When Th6ZrAu3 (P6_3mc) (spin-unpolarized) is calculated with DFT-r2SCAN, the computed bandgap energy is 0.00 eV.